| formula | case | method | remark | result |
|---|---|---|---|---|
| non-crystalline RuO₂ skin on Ru(0001) carrying 3.8 OH groups per nm² (native oxide of ruthenium, modelled) | reaction HfCl4 → HfCl3* + Cl* at a full inhibitor layer of (dimethylamino)trimethylsilane (bound by SiMe3(NMe2) + H* → SiC3H9* + C2H7N; 2.5 per nm²), less one molecule per cell,, 1.57 nm² supercell, gas pressure 10 Pa | transition-state theory on rev-vdW-DF2//r2SCAN+rVV10 | not checked against measurements; its electronic state is in doubt; one patch of a glass that a learned potential made; with estimated vibrations | log10 of the rate constant of the reaction from the adsorbed state in s⁻¹ (250 °C) -1.6 |
| gaseous SiCpF3⁺ | doublet, cation of: (cyclopentadienyl)trifluorosilane | ωB97X-D3(BJ) | - | Hirshfeld charge on the Si atom 0.66 e; Hirshfeld charge on the cyclopentadienyl ligand 0.80 e; Hirshfeld charge on each F atom -0.15 e; Hirshfeld spin population on the Si atom 0.02; Hirshfeld spin population on the cyclopentadienyl ligand 0.98; Hirshfeld spin population on each F atom 0.00 |
| Si (Fd-3m) with Ga on 0.463% of the Si sites (2.3×10²⁰ cm⁻³) | periodic array of neutral dopants, at the undoped r2SCAN lattice, no spin-orbit coupling | DFT-r2SCAN | not checked against measurements | Fermi level below the valence band edge (undoped host with as many holes in rigid bands) 0.118 eV; density of states at the Fermi level (undoped host with as many holes in rigid bands) 3e+21 per eV per cm³ |
| P at the Σ5 symmetric tilt grain boundary on the (210) plane with [001] tilt axis in fcc Cu | optimal segregation site, A = 0.86 nm² per solute atom | DFT-r2SCAN | - | shortest P-Cu distance from the solute 2.21 Å; Bader charge of the P solute -0.59 e; Voronoi volume of the P solute 11.0 Å³ |